First-principles data

Within r2SCAN, intermetallic Sr₂PdGa₂ (C2/m) is found to have an enthalpy of formation of -0.59 eV per atom. GaCr₄GeN₂ (P-6m2) was studied in r2SCAN, where its per-atom electron population of the occupied Cr(3d) states equals 4.8, its occupied Cr 3d band centre relative to EF equals -2.77 eV, its per-atom electron population of the occupied Ga(4s) states equals 1.1, its occupied Ga 4s band centre relative to EF equals -6.95 eV, its per-atom electron population of the occupied Ga(4p) states equals 2.3 and its occupied Ga 4p band centre relative to EF equals -3.81 eV. Within r2SCAN with spin–orbit coupling, the strontium silver phosphide Sr₂AgP (R-3m) is found to have a r2SCAN gap with SOC of 0.73 eV. the lead ytterbium fluoride PbYbF₅ (C2/c) was studied in r2SCAN, where its magnitude of ms(Yb) with SOC equals 0.89 Bohr magnetons and its total spin magnetic moment with spin-orbit coupling equals 0.92 μB per formula unit.